{"formula": "NH2/NH-terminated β-Si3N4(0001) (6.0 NH2 nm⁻², 6.0 NH nm⁻²)", "case": "band of the N-H stretch of weakly hydrogen-bonded NH bonded to two Si (2 modes per cell) at the reacting site before the step N-H* + SiHCl3 → N-SiHCl2* + HCl, A_cell = 1.5 nm²", "xc": "r2SCAN+rVV10", "remark": "such values missed their lab check in r2SCAN+rVV10; rough for a hydrogen-bonded group", "ν_anh (Morse estimate) [cm^-1]": 3222}
{"formula": "(101) surface of α-cristobalite SiO2 with 4.9 Q³ silanols/nm²", "case": "band of the O-H stretch of weakly hydrogen-bonded OH bonded to Si (the higher in wavenumber of 2 such; one mode per cell) at the reacting site after the step Mg-O-H* + HfCl4 → Mg-O-HfCl3* + HCl (earlier: MgCp2 binds at O-H and loses Cp as CpH, then H2O replaces the grafted group's Cp with OH, releasing CpH), A_cell = 1.6 nm²", "xc": "r2SCAN+rVV10", "remark": "such values missed their lab check in r2SCAN+rVV10; the product may have lower forms; rough for a hydrogen-bonded group", "ν_anh (Morse estimate) [cm^-1]": 3594}